Calculations on intermetallic Ag3AuZn [C2/m, No. 12] with DFT (r2SCAN) yield a density of states at the Fermi level with spin-orbit coupling of 0.26 per eV per atom.